Calculated properties

[r²SCAN] Li₂PaCoH₈ (P2/m): magnetization M = 0.2 μB/atom
[r²SCAN] HfCoZn₂ (Pmmn): cell volume per atom = 15 Å³ per atom
[r2SCAN+U] Y₂MnCrO₆ (P2₁/c): shear modulus μ = 90.6 GPa, Young's modulus of elasticity = 235 GPa, Poisson's ratio σ = 0.30, theoretical density = 5.68 g/cm3, K = 193 GPa, universal anisotropic index = 0.14
[r²SCAN] Y₄RhSeS₂ (P2/m): shear modulus μ = 41.3 GPa, Young's modulus of elasticity = 105 GPa, Poisson's ratio σ = 0.28, theoretical density = 5.50 g/cm3, K = 78.9 GPa, universal anisotropic index = 0.66
[r²SCAN] Ba₂Mg₉In₃ (C2/c): mean Bader basin volume V_Bader of Ba = 30.7 Å3, mean Bader basin volume V_Bader of Mg = 14.4 Å3, mean Bader basin volume V_Bader of In = 57.0 Å3
[r²SCAN] HfNbMn₂ (I4/mmm): imaginary dielectric function ε2 (interband only) at 0.5 eV = 37, imaginary dielectric function ε2 (interband only) at 0.75 eV = 38, imaginary dielectric function ε2 (interband only) at 1 eV = 27, imaginary dielectric function ε2 (interband only) at 1.25 eV = 27, imaginary dielectric function ε2 (interband only) at 1.5 eV = 29, imaginary dielectric function ε2 (interband only) at 2 eV = 39
[r2SCAN+rVV10] Rb₃LaDy₂Te₆ (C2/m): enthalpy of formation = -1.7 eV per atom
[r²SCAN] Ag₂TeO₄ (Fddd): total solar absorptance of an opaque surface = 82 %, T_lum (film thickness 10 nm) = 72 %, spectral width of the indefinite-permittivity range = 0.00 eV, mean ε2 over 800–2500 nm (interband only, no Drude term) = 1.5
[r²SCAN] La₅Au (Cm): minimum La–Au interatomic distance = 3.12 Å, NN La–La separation = 3.52 Å
[r²SCAN] FeNi₆Ge (P4/mmm): minimum Fe–Ni interatomic distance = 2.48 Å, NN Ni–Ni separation = 2.48 Å, minimum Ni–Ge interatomic distance = 2.50 Å
[r²SCAN] Sc₆Hf₂Zr (P-6m2): enthalpy of formation = 0.0 eV per atom
[r²SCAN] CaAu₈Sn₃ (R3m): NN Au–Au separation = 2.78 Å, minimum Au–Sn interatomic distance = 3.13 Å, minimum Ca–Au interatomic distance = 3.25 Å
[r²SCAN] Ta₂PtAl₃ (R-3m): imaginary dielectric function ε2 (interband only) at 3 eV = 15, imaginary dielectric function ε2 (interband only) at 5 eV = 10
[r²SCAN] Y₂Pd₂Cu₃ (C2/m): ⟨q_Bader⟩(Y) = 1.70 e, ⟨q_Bader⟩(Pd) = -1.10 e, ⟨q_Bader⟩(Cu) = -0.40 e
[r²SCAN] Pd₂Si (Pnma): product of resistivity and electron mean free path along the least favourable axis = 29.8 ×10⁻¹⁶ Ω m²
[r²SCAN] Cs₂KCdF₅ (Immm): conduction-band effective mass along a = 0.48 m0, electron effective mass me* along the c direction = 0.51 m0, effective mass of electrons along the crystallographic b axis = 0.51 m0
[r²SCAN] CuIn₃Sn (C2/m): ε1 at 633 nm = -32, imaginary dielectric function ε2(633 nm) = 23
[r²SCAN] HgAsO3 (P-31m): calculated E_gap = 1.9 eV
[r²SCAN] Ti₅CrIr₄ (P4/mmm): N(EF) = 0.87 per eV per atom
[r2SCAN+rVV10] Hg₃TeS₂F₆ (P-3m1): energy separation ΔE to the next valence band = 1.88 eV
[r2SCAN+U] FeInTeO₆ (P4₂nm): avg. spin mag. moment per Fe (own + induced) = 5 Bohr magnetons
[HSE06] Eu2BrClF2 (P4mm): calculated E_gap = 3.2 eV
[r2SCAN+U] NiFeV4O12 (C2): calculated E_gap = 1.2 eV
[HSE06] TlRu₂(P₂O₇)₂ (P-1): calculated Eg (direct) = 1.05 eV